Calculated properties

Compound	Symmetry	Functional	V/N [A^3/atom]
monoclinic Pd1 Pt1 Se3 Te1	Pc	rev-vdW-DF2	22.7